DFT results

crystal & symmetry & method & total magnetic moment per atom [μ_B/atom] \\
\hline
Ba$_{2}$Bi$_{2}$O$_{2}$Se$_{3}$ & C2/m & r²SCAN & 0.00 \\